Simulation summary

crystal, symmetry, system, theory, remark, result
a-Ga-Zn-O (cation ratio Ga:Zn = 2:1), -, "O atom (neighbours Ga at 1.81 Å (which has 4 O), Ga at 1.85 Å (4 O), Zn at 1.93 Å (4 O)), no defects, quench #1", LAK ΔSCF on r2SCAN geometries, not checked against measurements; a learned potential made the glass, O 1s core-level shift (CLS) from the mean O binding energy in the pristine film 0.23 eV
monoclinic ZrO2, #14, "Ge_Zr-V_O associate, charge 0, on the O site with 3 Zr at 2.05 to 2.16 Å, atom: O with 1 Ge at 1.97 Å and 2 Zr at 2.03 to 2.06 Å, 2.0 Å from the defect", HSE06 ΔSCF on r2SCAN geometries, such values missed their lab check, oxygen 1s core-electron binding energy minus its value at the same site in the defect-free lattice 0.13 eV; O 1s XPS chemical shift vs. the mean of all oxygen sites in the defect-free crystal -0.12 eV
amorphous ZrO2 on amorphous Al2O3, -, O atom (bonded to 3 Al at 1.73 to 2.00 Å; 4.0 Å from the defect's centre; 2.6 Å into the amorphous Al2O3 from the interface) at interstitial H (charge -1; 0.3 Å into the amorphous ZrO2 from the interface) in a stack, r2SCAN ΔSCF on HSE06 geometries, atoms' shifts narrowly missed their lab check; one small model of the interface, O 1s core-level shift (CLS) referenced to the same atom in the defect-free cell -0.21 eV
m-HfO2(001) on a-SiO2, -, O atom (bonded to 1 H at 0.96 Å and 2 Hf at 2.05 to 2.25 Å; bonded to the added H; 0.3 Å into the monoclinic HfO2 from the interface) at an O vacancy with added 2 H (charge +2; 0.1 Å into the monoclinic HfO2 from the interface) in a stack, PBEsol ΔSCF on HSE06 geometries, atoms' shifts narrowly missed their lab check; one small model of the interface, "O 1s core-level shift relative to the mean binding energy inside the defect-free monoclinic HfO2 2.19 eV; initial-state contribution to the O 1s core-level shift relative to the average line inside defect-free monoclinic HfO2 1.29 eV; O 1s ΔBE, final-state part (ref. mean line inside defect-free m-HfO2) 0.90 eV"
bixbyite In2O3, -, "F_O-V_O associate, charge +1, atom: O with 4 In at 2.13 to 2.27 Å, 2.7 Å from the defect", HSE06 ΔSCF on r2SCAN geometries, such values missed their lab check, O 1s BE shift vs. pristine crystal 0.39 eV
"bare, unpassivated (110) NiAl", -, "O atom (bonded to H and C) of intact adsorbed acetic acid, coverage 1.08 × 10¹⁴ cm⁻²", PBEsol ΔSCF on r2SCAN+rVV10 geometries, "not checked against measurements; at best metastable, as a reacted form is lower", "ΔBE(O 1s) vs. O bonded to H and C in AcOH(g), bare-surface work function added -1.73 eV"
"dimerized Si(100) (2×1) with a monolayer of H, one on each dimer atom", -, "O atom (in C11H21O2; bonded to H and C; donating an H bond to O) of reacted 2,2,6,6-tetramethyl-3,5-heptanedione (enol) (turned into C11H21O2 (with H from the slab, on Si)), coverage 0.42 × 10¹⁴ cm⁻²", r2SCAN ΔSCF on r2SCAN+rVV10 geometries, not checked against measurements; other products may be lower, core-level O 1s binding-energy shift (relative to O bonded to H and C in gaseous Hthd) -1.05 eV; initial-state part of the O 1s shift (relative to O bonded to H and C in gaseous Hthd) -0.09 eV; final-state (screening) part of the O 1s shift (relative to O bonded to H and C in gaseous Hthd) -0.96 eV
hexagonal La2O3, P-3m1, "Al on La's site, charge 0, atom: O with 5 La at 2.40 to 2.84 Å, 3.6 Å from the defect", PBEsol ΔSCF on r2SCAN geometries, such values missed their lab check, oxygen 1s core-electron binding energy minus its value at the same site in the defect-free lattice -0.25 eV; O 1s XPS chemical shift vs. the mean of all oxygen sites in the defect-free crystal -0.50 eV
a-In-Ga-O (cation ratio In:Ga = 1:1), -, "O atom (neighbours Ga at 2.02 Å (which has 5 O), In at 2.17 Å (5 O), In at 2.19 Å (6 O), Ga at 2.27 Å (4 O); 2.37 Å from the defect) at an O vacancy (charge 0; the missing O was bonded to 3 In and 1 Ga; nearest metals Ga at 1.8 Å, In at 1.8 Å, In at 2.2 Å, In at 2.5 Å and Ga at 3.3 Å)", HSE06 ΔSCF on r2SCAN geometries, not checked against measurements; a learned potential made the glass, O 1s core-level shift (CLS) from the mean O binding energy in the pristine film -0.03 eV
alpha-quartz SiO2, #154, "F_O-H_i associate, charge 0, atom: O with 2 Si at 1.59 to 1.60 Å, 2.4 Å from the defect", r2SCAN ΔSCF, such values missed their lab check, O 1s BE shift vs. pristine crystal -0.23 eV; initial-state O 1s binding-energy shift with respect to the pristine crystal -0.24 eV; final-state contribution to the O 1s core-level shift relative to the perfect crystal 0.01 eV
Ir(111) surface with a 1/4 ML (2×2) oxygen overlayer in fcc hollow sites, -, "O atom (in C2F3O2; bonded to C, and to Ir of the surface; one of 2 alike) of reacted CF3COOH (split into C2F3O2 (on Ir) and H (on O)), coverage 0.98 × 10¹⁴ cm⁻²", RPBE ΔSCF on r2SCAN+rVV10 geometries, not checked against measurements; other products may be lower, ΔEB(O 1s) relative to C-bonded O in CF3COOH gas with the surface's pre-adsorption work function added -2.05 eV
amorphous InGaZnO4 of low density (4.75 g/cm³), -, "O atom (neighbours Ga at 1.81 Å (which has 4 O), In at 2.09 Å (5 O), Zn at 2.18 Å (5 O), In at 2.41 Å (5 O)), defect-free, quenched sample 8", LAK ΔSCF on r2SCAN geometries, not checked against measurements; a learned potential made the glass, O 1s core-level shift (CLS) from the mean O binding energy in the pristine film -0.07 eV